Calculated properties

amorphous InGaZnO4, In atom (with a share of the trapped electrons; neighbours O at 2.01, 2.17 and 2.22 Å; nearest metal In at 2.81 Å; 2.04 Å from the defect) at an O vacancy (charge 0; the missing O was bonded to 3 In and 1 Zn; nearest metals In at 1.5 Å, In at 2.0 Å, In at 2.4 Å, Zn at 2.5 Å and Zn at 3.1 Å) by HSE06 ΔSCF on r2SCAN geometries (remark: not checked against measurements; a learned potential made the glass) => core-electron binding energy shift ΔCEBE of In 3d from the In mean in the defect-free film -0.49 eV